compound  symmetry  case  functional  remark  substitution energy [eV]
MgCdZn$_2$S$_4$  #121  Cl$_\text{S}$, 1/20 substitution  MACE-MPA-0 (machine-learned potential)  -  -0.12
Sn2Ge3  C2/m  B substituting for Ge (site 2 of 3), 1 in 18  HSE06 hybrid DFT  -  1.76
β-aluminium titanate  #63  In$_\text{Al}$, 1/12 substitution  DFT (PBEsol)  doubtful: the cell isn't fully relaxed  4.57
black zinc diphosphide  -  Cu$_\text{Zn}$ (site 1 of 2), 1/8 substitution  r²SCAN+D3(BJ)-ATM+SOC  doubtful  0.47